DFT results

## A15 Mo3Sn [Pm-3n]
HISS results
near-Fermi-level density of states (DOS, window half-width ≈ 0.4 eV): 0.431 states/eV per atom